Calculated properties

## LaSe₅ (Cmcm)
r2SCAN+D3(BJ) results
average volume per atom: 28.9 Å³ per atom

## HfW₃Se₅Te₃ (P3m1)
HSE12 results
computed E_gap: 0.00 eV

## S (Pm3̄m)
DFT-PBEsol results
incompressibility: 98 GPa
measured: S (Fddd): bulk modulus 7.8 GPa (298 K)

## FeNbF₆ (Fm3̄m), spins ferromagnetic
DFT-r2SCAN results
computed E_gap: 0.00 eV